Simulation summary

Compound & System & Method & Remark & Result \\
\hline
hydroxylated monoclinic HfO$_2$($\bar{1}$11) slab with a terminal OH density of 2.3 nm⁻² and a bridging OH density of 2.3 nm⁻² & reaction Ru(tmm)(CO)3 → Ru(tmm)(CO)2* + CO (Ru(tmm)(CO)3 = tricarbonyl(trimethylenemethane)ruthenium), 1.31 nm² cell & r²SCAN+rVV10 & this method missed its lab check on barriers & activation energy E$_a$ referenced to the adsorbed state 1.49 eV; apparent barrier (transition state vs. separated reactants) 0.54 eV \\
clean TiN(100) surface & reaction InMe3 → InMe2* + Me* (InMe3 = trimethylindium) at a full inhibitor layer of butanethiol (bound by BuSH → C4H9S* + ½ H2; 5.6 per nm²), less one molecule per cell,, 1.78 nm² cell, gas at 10 Pa & transition-state theory on optB88-vdW//r²SCAN+rVV10 & not checked against measurements; from a constrained structure, not a true saddle; its electronic state is in doubt; other bonds change too; the inhibitors move aside, over an unknown barrier; the product can fall back, so it assumes a further step that takes 1 s; the reference layer relaxed to a lower form; the top may be a constrained point on the way into the layer; with estimated vibrations & log10 of the net rate per site in s⁻¹ at 150 °C, ignoring competing reactions -16.6; log10 of the net rate per site in s⁻¹ at 250 °C, ignoring competing reactions -16.1; log10 of the net rate per site in s⁻¹ at 350 °C, ignoring competing reactions -15.8 \\